Relaxed structures from a DFT study of Te on Si's site at the 90° Shockley partial in Si (Fd-3m)

They can include metastable forms and reference structures, such as a clean host or a free molecule. Learned potentials proposed many of the starting structures, and made any amorphous part.

The defect in the dipole's cell (Si575Te, charge -1, net moment 0.9 μB), relaxed in r2SCAN:
576
Lattice="18.8433 -18.9121 -0.0004 21.0148 18.9121 -0.0003 0 0 15.3992" pbc="T T T"
Si 16.454 -12.991 0.039
Si 23.083 -12.993 0.043
Si 18.669 -12.205 0.034
Si 25.255 -12.159 0.038
Si 11.924 -9.858 0.026
Si 7.479 -6.662 0.044
Si 9.706 -5.792 0.042
Si 30.706 5.783 0.038
Si 32.939 6.654 0.041
Si 26.257 9.056 0.001
Si 28.496 9.85 0.025
Si 15.165 12.174 0.026
Si 21.757 12.21 0.031
Si 17.341 13.002 0.03
Si 23.973 12.997 0.042
Si 21.012 -16.153 0.092
Si 16.557 -15.35 0.075
Si 9.699 -3.376 0.064
Si 31.735 -2.867 0.098
Si 5.073 -2.749 0.1
Si 35.359 2.759 0.086
Si 8.653 2.898 0.126
Si 30.698 3.364 0.06
Si 4.345 3.567 0.096
Si 17.244 15.355 0.08
Si 23.877 15.357 0.081
Si 19.422 16.161 0.082
Si 37.946 -0.394 0.154
Si 2.492 0.402 0.177
Si 35.684 0.401 0.202
Si 4.748 -0.393 0.25
Si 31.209 -0.595 0.407
Si 9.101 0.62 0.526
Si 11.367 0.626 1.426
Si 28.981 -0.597 1.503
Si 15.741 -0.4 1.699
Si 26.406 -3.587 1.831
Si 13.146 -3.479 1.824
Si 19.877 -3.546 1.842
Si 28.619 -2.895 1.813
Si 15.441 -2.745 1.824
Si 22.105 -2.736 1.841
Si 22.345 -0.384 1.805
Si 17.996 0.394 1.769
Si 24.576 0.418 1.782
Si 18.288 2.742 1.823
Si 24.948 2.757 1.849
Si 11.782 2.909 1.784
Si 13.997 3.594 1.805
Si 20.521 3.551 1.84
Si 14.057 5.934 1.845
Si 15.286 -9.845 1.924
Si 21.94 -9.845 1.92
Si 28.518 -9.798 1.871
Si 17.516 -9.059 1.916
Si 24.135 -9.038 1.913
Si 30.73 -6.791 1.871
Si 17.546 -6.697 1.879
Si 24.148 -6.694 1.878
Si 32.905 -5.969 1.95
Si 13.079 -5.859 1.877
Si 19.774 -5.903 1.875
Si 26.353 -5.925 1.86
Si 27.246 3.5 1.86
Si 20.635 5.909 1.872
Si 27.327 5.872 1.897
Si 16.263 6.703 1.865
Si 22.866 6.702 1.884
Si 9.689 6.798 1.864
Si 16.282 9.048 1.901
Si 22.902 9.064 1.917
Si 11.903 9.806 1.871
Si 25.133 9.848 1.93
Si 18.48 9.853 1.912
Si 18.442 12.208 1.95
Si 17.698 -16.144 2.006
Si 19.896 -15.35 2.007
Si 13.085 -13.024 1.969
Si 19.786 -12.995 1.965
Si 15.312 -12.215 1.957
Si 21.983 -12.199 1.961
Si 10.81 -9.03 1.952
Si 10.825 -6.626 1.956
Si 6.324 -5.89 1.974
Si 32.841 -3.634 2.004
Si 6.253 -3.517 2.011
Si 34.978 -2.757 2.006
Si 8.472 -2.651 2.023
Si 31.944 2.649 2.004
Si 5.446 2.768 2.03
Si 34.169 3.515 1.998
Si 7.574 3.662 2.038
Si 7.51 5.993 1.969
Si 29.589 6.625 1.954
Si 29.608 9.028 1.954
Si 25.112 12.217 1.961
Si 20.641 13.002 1.96
Si 20.539 15.358 2
Si 22.737 16.151 2.011
Si 1.416 -0.401 2.089
Si 34.594 -0.412 2.139
Si 39.019 0.408 2.074
Si 5.822 0.422 2.195
Si 32.29 0.294 2.278
Si 8.098 -0.312 2.384
Si 12.377 -0.307 3.423
Si 28.003 0.315 3.499
Si 25.711 -0.39 3.646
Si 14.667 0.404 3.598
Si 25.401 -2.736 3.748
Si 12.024 -2.649 3.74
Si 19.056 -0.401 3.711
Si 21.297 0.415 3.732
Si 15.002 2.747 3.724
Si 17.224 3.538 3.75
Si 10.779 3.757 3.735
Si 18.632 -9.843 3.846
Si 25.222 -9.823 3.841
Si 14.162 -9.052 3.845
Si 20.846 -9.048 3.84
Si 27.419 -9.048 3.799
Si 14.19 -6.673 3.807
Si 20.871 -6.691 3.804
Si 27.415 -6.728 3.785
Si 29.634 -6.05 3.783
Si 16.441 -5.906 3.798
Si 23.084 -5.885 3.798
Si 29.634 -3.746 3.752
Si 16.539 -3.544 3.757
Si 23.181 -3.529 3.765
Si 18.794 -2.752 3.763
Si 28.38 2.657 3.765
Si 21.601 2.762 3.767
Si 23.858 3.557 3.778
Si 17.329 5.894 3.786
Si 23.968 5.916 3.809
Si 10.783 6.062 3.776
Si 13.002 6.739 3.776
Si 19.543 6.698 3.8
Si 26.22 6.684 3.824
Si 13.002 9.059 3.797
Si 19.575 9.056 3.832
Si 15.198 9.837 3.828
Si 21.79 9.85 3.845
Si 21.017 -16.151 3.937
Si 16.556 -15.35 3.922
Si 16.455 -12.991 3.886
Si 23.086 -12.99 3.891
Si 18.67 -12.203 3.883
Si 25.258 -12.156 3.887
Si 11.925 -9.854 3.876
Si 7.477 -6.658 3.896
Si 9.706 -5.79 3.892
Si 9.699 -3.374 3.914
Si 31.764 -2.882 3.948
Si 5.076 -2.751 3.947
Si 35.359 2.755 3.929
Si 30.718 3.374 3.9
Si 4.348 3.569 3.943
Si 30.714 5.791 3.887
Si 32.944 6.66 3.889
Si 26.255 9.061 3.854
Si 28.494 9.857 3.878
Si 15.165 12.173 3.866
Si 21.759 12.209 3.878
Si 17.341 13.002 3.878
Si 23.975 12.996 3.89
Si 17.242 15.355 3.921
Si 23.88 15.355 3.927
Si 19.421 16.161 3.928
Si 37.946 -0.394 4
Si 2.506 0.405 4.011
Si 35.68 0.397 4.04
Si 8.652 2.897 3.976
Si 4.756 -0.393 4.091
Si 31.311 -0.601 4.312
Si 9.098 0.619 4.377
Si 29.068 -0.605 5.335
Si 11.363 0.626 5.277
Si 15.736 -0.399 5.552
Si 22.401 -0.383 5.638
Si 17.988 0.396 5.625
Si 24.664 0.408 5.6
Si 11.781 2.908 5.635
Si 28.519 -9.795 5.721
Si 30.732 -6.782 5.717
Si 17.551 -6.693 5.728
Si 24.156 -6.687 5.726
Si 13.079 -5.857 5.727
Si 19.781 -5.899 5.724
Si 26.363 -5.916 5.706
Si 26.422 -3.576 5.676
Si 13.144 -3.478 5.674
Si 19.887 -3.541 5.69
Si 28.641 -2.89 5.656
Si 15.439 -2.744 5.675
Si 22.12 -2.731 5.688
Si 18.286 2.744 5.675
Si 24.969 2.753 5.692
Si 27.269 3.485 5.7
Si 13.995 3.595 5.657
Si 20.519 3.554 5.693
Si 14.056 5.935 5.697
Si 20.633 5.911 5.724
Si 27.337 5.864 5.741
Si 16.263 6.702 5.715
Si 22.864 6.704 5.737
Si 9.689 6.8 5.713
Si 16.283 9.046 5.748
Si 11.902 9.813 5.72
Si 17.71 -16.139 5.848
Si 13.093 -13.017 5.817
Si 19.792 -12.99 5.812
Si 15.319 -12.209 5.806
Si 21.988 -12.194 5.809
Si 15.291 -9.84 5.773
Si 21.945 -9.84 5.769
Si 17.521 -9.055 5.766
Si 10.811 -9.027 5.802
Si 24.14 -9.032 5.762
Si 10.825 -6.624 5.806
Si 32.915 -5.982 5.798
Si 6.322 -5.888 5.827
Si 32.861 -3.651 5.85
Si 34.184 3.524 5.843
Si 7.51 5.994 5.818
Si 29.594 6.63 5.801
Si 29.609 9.032 5.803
Si 22.901 9.066 5.769
Si 25.132 9.849 5.783
Si 18.481 9.85 5.76
Si 18.447 12.203 5.793
Si 25.11 12.219 5.813
Si 20.645 13 5.806
Si 20.546 15.354 5.841
Si 19.904 -15.345 5.853
Si 6.251 -3.516 5.862
Si 34.992 -2.759 5.856
Si 8.47 -2.65 5.874
Si 1.444 -0.399 5.923
Si 39.065 0.417 5.892
Si 31.961 2.66 5.851
Si 5.445 2.769 5.88
Si 7.572 3.662 5.888
Si 22.743 16.15 5.856
Si 34.637 -0.409 5.999
Si 5.815 0.421 6.046
Si 8.093 -0.312 6.235
Si 32.349 0.32 6.163
Si 12.373 -0.308 7.274
Si 28.07 0.31 7.362
Si 14.662 0.403 7.449
Si 25.76 -0.389 7.498
Si 27.421 -9.043 7.648
Si 27.418 -6.721 7.635
Si 29.638 -6.042 7.633
Si 16.444 -5.903 7.647
Si 23.091 -5.879 7.647
Si 29.643 -3.736 7.606
Si 16.543 -3.542 7.605
Si 23.193 -3.523 7.614
Si 18.8 -2.75 7.609
Si 25.417 -2.731 7.597
Si 12.023 -2.65 7.591
Si 19.076 -0.4 7.55
Si 21.327 0.411 7.565
Si 15.001 2.747 7.574
Si 28.401 2.659 7.615
Si 21.61 2.76 7.613
Si 17.221 3.54 7.601
Si 23.871 3.549 7.622
Si 10.778 3.758 7.585
Si 17.327 5.897 7.638
Si 10.782 6.064 7.626
Si 13 6.744 7.627
Si 12.999 9.067 7.648
Si 16.467 -12.982 7.734
Si 23.087 -12.989 7.741
Si 18.679 -12.196 7.732
Si 25.258 -12.154 7.737
Si 11.929 -9.848 7.725
Si 18.638 -9.837 7.695
Si 25.224 -9.819 7.691
Si 14.166 -9.048 7.694
Si 20.852 -9.043 7.689
Si 7.477 -6.66 7.747
Si 14.193 -6.669 7.656
Si 20.878 -6.686 7.653
Si 9.705 -5.791 7.743
Si 30.733 3.393 7.739
Si 30.721 5.803 7.734
Si 23.974 5.91 7.656
Si 19.541 6.701 7.651
Si 26.227 6.673 7.672
Si 32.952 6.668 7.737
Si 19.574 9.058 7.684
Si 26.258 9.054 7.703
Si 15.201 9.83 7.679
Si 21.789 9.852 7.697
Si 28.495 9.854 7.729
Si 15.175 12.162 7.712
Si 21.758 12.211 7.73
Si 17.351 12.992 7.724
Si 23.973 12.999 7.742
Si 21.015 -16.15 7.788
Si 16.576 -15.339 7.767
Si 9.697 -3.375 7.764
Si 31.781 -2.883 7.78
Si 5.074 -2.749 7.799
Si 38.029 -0.389 7.818
Si 35.807 0.424 7.832
Si 35.384 2.769 7.771
Si 8.651 2.898 7.826
Si 4.347 3.57 7.794
Si 17.265 15.342 7.758
Si 23.877 15.358 7.779
Si 19.44 16.158 7.771
Si 4.75 -0.392 7.946
Si 2.496 0.405 7.867
Si 31.34 -0.604 8.141
Si 9.094 0.619 8.228
Si 11.36 0.626 9.128
Si 29.086 -0.576 9.261
Si 15.74 -0.4 9.396
Si 24.677 0.4 9.449
Si 26.429 -3.568 9.531
Si 13.145 -3.478 9.524
Si 19.89 -3.539 9.537
Si 28.649 -2.87 9.508
Si 15.441 -2.744 9.523
Si 22.124 -2.73 9.534
Si 22.41 -0.383 9.482
Si 17.997 0.395 9.464
Si 18.289 2.743 9.521
Si 24.974 2.746 9.542
Si 11.78 2.909 9.485
Si 13.995 3.595 9.506
Si 20.522 3.552 9.538
Si 14.056 5.935 9.546
Si 15.297 -9.832 9.623
Si 21.946 -9.839 9.619
Si 28.519 -9.792 9.571
Si 17.526 -9.05 9.615
Si 24.141 -9.029 9.612
Si 30.727 -6.767 9.575
Si 17.553 -6.69 9.577
Si 24.159 -6.684 9.577
Si 32.924 -5.996 9.645
Si 13.08 -5.858 9.577
Si 19.783 -5.897 9.572
Si 26.366 -5.91 9.557
Si 27.277 3.471 9.553
Si 20.635 5.91 9.571
Si 27.341 5.853 9.592
Si 16.262 6.703 9.567
Si 22.867 6.702 9.583
Si 9.689 6.803 9.563
Si 16.283 9.048 9.603
Si 22.902 9.064 9.617
Si 11.901 9.823 9.573
Si 25.133 9.848 9.63
Si 18.481 9.852 9.614
Si 18.446 12.205 9.649
Si 17.707 -16.139 9.703
Si 19.902 -15.346 9.706
Si 13.109 -12.998 9.665
Si 19.791 -12.99 9.664
Si 15.332 -12.199 9.655
Si 21.988 -12.194 9.66
Si 10.812 -9.029 9.652
Si 10.825 -6.625 9.656
Si 6.321 -5.888 9.677
Si 32.893 -3.664 9.665
Si 6.25 -3.515 9.713
Si 35.028 -2.775 9.692
Si 8.469 -2.65 9.725
Si 32.662 0.405 9.72
Si 32.005 2.694 9.67
Si 5.444 2.769 9.731
Si 34.216 3.55 9.688
Si 7.572 3.663 9.739
Si 7.51 5.995 9.668
Si 29.597 6.622 9.653
Si 29.611 9.027 9.655
Si 25.11 12.218 9.662
Si 20.644 13.003 9.66
Si 20.544 15.358 9.698
Si 22.741 16.153 9.711
Si 1.433 -0.397 9.788
Si 34.832 -0.414 9.771
Si 39.047 0.415 9.767
Si 5.812 0.422 9.898
Si 8.091 -0.311 10.086
Si 12.376 -0.308 11.122
Si 28.029 0.287 11.292
Si 14.668 0.403 11.296
Si 12.024 -2.65 11.44
Si 19.071 -0.402 11.394
Si 25.738 -0.398 11.369
Si 21.318 0.411 11.403
Si 15.003 2.746 11.422
Si 17.224 3.538 11.449
Si 10.778 3.758 11.435
Si 18.635 -9.84 11.545
Si 25.222 -9.82 11.542
Si 14.164 -9.052 11.544
Si 20.848 -9.047 11.539
Si 27.419 -9.044 11.499
Si 14.192 -6.672 11.506
Si 20.873 -6.689 11.502
Si 27.409 -6.723 11.489
Si 29.627 -6.031 11.496
Si 16.443 -5.905 11.496
Si 23.086 -5.884 11.497
Si 29.595 -3.715 11.483
Si 16.543 -3.544 11.454
Si 23.187 -3.527 11.463
Si 18.799 -2.751 11.456
Si 25.41 -2.74 11.455
Si 28.387 2.637 11.478
Si 21.608 2.76 11.459
Si 23.867 3.549 11.467
Si 17.329 5.895 11.487
Si 23.973 5.91 11.503
Si 10.782 6.064 11.476
Si 13.001 6.742 11.475
Si 19.543 6.699 11.5
Si 26.226 6.675 11.516
Si 13.001 9.064 11.496
Si 19.575 9.057 11.535
Si 15.199 9.836 11.533
Si 21.789 9.851 11.546
Si 21.014 -16.151 11.641
Si 16.568 -15.345 11.622
Si 16.461 -12.986 11.587
Si 23.085 -12.99 11.592
Si 18.675 -12.2 11.583
Si 25.257 -12.154 11.587
Si 11.927 -9.855 11.575
Si 7.477 -6.66 11.596
Si 9.705 -5.791 11.592
Si 9.698 -3.375 11.614
Si 31.796 -3.047 11.622
Si 35.371 2.769 11.629
Si 30.729 3.345 11.586
Si 4.346 3.569 11.645
Si 30.725 5.774 11.579
Si 32.951 6.658 11.587
Si 26.257 9.054 11.55
Si 28.495 9.853 11.578
Si 15.17 12.172 11.576
Si 21.758 12.211 11.581
Si 17.347 12.997 11.581
Si 23.973 12.998 11.592
Si 17.258 15.348 11.626
Si 23.877 15.358 11.631
Si 19.433 16.163 11.63
Si 5.073 -2.749 11.65
Si 37.987 -0.387 11.702
Si 2.493 0.404 11.726
Si 35.742 0.419 11.741
Si 8.652 2.898 11.676
Te 31.333 -0.505 11.784
Si 4.748 -0.392 11.8
Si 9.096 0.619 12.077
Si 11.364 0.626 12.977
Si 15.742 -0.4 13.245
Si 28.881 -0.569 13.303
Si 22.377 -0.383 13.329
Si 17.998 0.394 13.313
Si 24.626 0.407 13.293
Si 11.782 2.909 13.334
Si 28.517 -9.794 13.421
Si 30.726 -6.78 13.422
Si 17.549 -6.695 13.427
Si 24.14 -6.702 13.428
Si 13.08 -5.859 13.426
Si 19.778 -5.901 13.422
Si 26.341 -5.935 13.414
Si 26.397 -3.603 13.39
Si 13.146 -3.479 13.373
Si 19.884 -3.543 13.386
Si 28.592 -2.874 13.405
Si 15.442 -2.745 13.372
Si 22.115 -2.733 13.383
Si 18.289 2.742 13.371
Si 24.96 2.749 13.391
Si 27.261 3.482 13.399
Si 13.996 3.594 13.354
Si 20.522 3.55 13.387
Si 14.057 5.934 13.394
Si 20.635 5.909 13.421
Si 27.334 5.859 13.439
Si 16.263 6.702 13.416
Si 22.867 6.701 13.432
Si 9.688 6.801 13.413
Si 11.902 9.814 13.419
Si 13.091 -13.017 13.519
Si 19.786 -12.995 13.515
Si 15.318 -12.211 13.507
Si 21.983 -12.201 13.511
Si 15.289 -9.842 13.474
Si 21.937 -9.848 13.469
Si 17.52 -9.057 13.465
Si 10.811 -9.032 13.501
Si 24.131 -9.042 13.463
Si 10.825 -6.627 13.505
Si 32.908 -5.976 13.504
Si 6.322 -5.889 13.526
Si 34.185 3.524 13.547
Si 7.51 5.994 13.518
Si 29.595 6.612 13.496
Si 16.283 9.047 13.453
Si 29.611 9.021 13.499
Si 22.902 9.063 13.467
Si 25.133 9.847 13.479
Si 18.48 9.852 13.464
Si 18.444 12.206 13.503
Si 25.11 12.217 13.512
Si 20.643 13.002 13.511
Si 17.701 -16.142 13.558
Si 19.897 -15.35 13.558
Si 32.867 -3.637 13.592
Si 6.25 -3.516 13.563
Si 35.001 -2.756 13.554
Si 8.47 -2.65 13.575
Si 1.424 -0.4 13.644
Si 39.034 0.412 13.633
Si 31.953 2.683 13.561
Si 5.444 2.769 13.581
Si 7.572 3.662 13.589
Si 20.541 15.358 13.552
Si 22.738 16.151 13.563
Si 34.651 -0.406 13.668
Si 5.814 0.421 13.749
Si 8.093 -0.311 13.936
Si 32.389 0.362 13.943
Si 12.379 -0.308 14.971
Si 14.67 0.403 15.145
Si 19.065 -0.402 15.249
Si 25.599 -0.392 15.247
Si 27.824 0.345 15.154
Si 27.415 -9.053 15.35
Si 27.407 -6.736 15.338
Si 29.626 -6.062 15.341
Si 16.441 -5.906 15.347
Si 23.076 -5.891 15.349
Si 29.618 -3.762 15.313
Si 16.541 -3.545 15.304
Si 23.167 -3.536 15.318
Si 18.797 -2.753 15.308
Si 25.382 -2.747 15.305
Si 12.025 -2.65 15.289
Si 21.309 0.412 15.262
Si 15.004 2.746 15.271
Si 28.347 2.662 15.335
Si 21.604 2.759 15.311
Si 17.225 3.537 15.299
Si 23.861 3.551 15.319
Si 10.78 3.758 15.284
Si 17.329 5.894 15.336
Si 10.783 6.064 15.325
Si 13.002 6.74 15.324
Si 19.543 6.698 15.349
Si 13.001 9.062 15.345
Si 18.63 -9.845 15.396
Si 25.218 -9.827 15.392
Si 14.161 -9.055 15.394
Si 20.843 -9.052 15.39
Si 14.19 -6.674 15.356
Si 20.865 -6.694 15.354
Si 23.971 5.912 15.354
Si 26.223 6.678 15.367
Si 19.575 9.057 15.384
Si 15.197 9.838 15.38
Si 21.79 9.851 15.395
